First-principles data

1. CaCu$_4$As$_2$ (R-3m): HSE06 hybrid DFT density of states within about 0.4 eV of the Fermi level 0.100 states/eV per atom
2. Y$_3$IrAl$_3$SnGe (P3), neutral V$_{Y}$ center, 27-atom host supercell: HISS density of states within about 0.4 eV of the Fermi level 0.144 states/eV per atom
3. FrGaP (Immm), Si$_{P}$ center, 16.7% Si-doped: GGA-PBEsol density of states within about 0.4 eV of the Fermi level 0.278 states/eV per atom
4. BaTiBi$_3$ (P6$_3$/mmc), Sr$_{Ba}$ center, 1/6 substitution: GGA-PBEsol density of states within about 0.4 eV of the Fermi level 0.652 states/eV per atom
5. V$_2$W$_3$CN$_4$ (P3m1), neutral vanadium on the tungsten site (site 3 of 3), 40-atom host supercell: rev-vdW-DF2 (remark: doubtful: the average over energy may be far from the value at the Fermi level itself, and can even change the other way) density of states within about 0.4 eV of the Fermi level 0.385 states/eV per atom
6. ordered PtSe$_{1.2}$Te$_{0.8}$ (P-3m1), Ga$_{Pt}$ center (next to 3 Se and 3 Te), 1/20 substitution: vdW-DF2 density of states within about 0.4 eV of the Fermi level 0.322 states/eV per atom
7. NbMo$_2$Se$_4$Te$_2$, neutral Te$_{Se}$ center (next to 2 Mo and 1 Nb) in a sheet, 27-atom host supercell: r2SCAN meta-GGA density of states within about 0.4 eV of the Fermi level 0.482 states/eV per atom
8. Hf2TlC (P63/mmc), B substituting for C, 1 in 8: vdW-DF-C09 density of states within about 0.4 eV of the Fermi level 0.310 states/eV per atom
9. Zr$_2$Sn (I4/mcm), neutral V$_{Sn}$ center, 24-atom host supercell: HSE03 density of states within about 0.4 eV of the Fermi level 0.540 states/eV per atom
10. Ta$_3$S$_4$ (P6$_3$/m): GGA-PBEsol density of states within about 0.4 eV of the Fermi level 0.362 states/eV per atom
11. Ba3Hf2BiO9 (P-3), Sr substituting for Ba (site 2 of 2), 1 in 9: HSE06 hybrid DFT (remark: doubtful: the average over energy may be far from the value at the Fermi level itself, and can even change the other way) density of states within about 0.4 eV of the Fermi level 0.180 states/eV per atom
12. Co$_4$NiCu$_3$ (R-3m): r2SCAN meta-GGA density of states within about 0.4 eV of the Fermi level 0.786 states/eV per atom, spin polarisation near the Fermi level -66.11 %, largest spin moment on one atom 1.850 μB